Simulation summary

[HSE06] trigonal Ti4TaCrB4 (P3m1), on the lattice of Ti4TaCrC4: electronic density of states near the Fermi level (within about 0.2 eV) = 0.330 states/eV per atom, electron spin polarization in an energy window around EF = 24.64 %, largest single-site spin moment (m_max) = 2.635 μ_B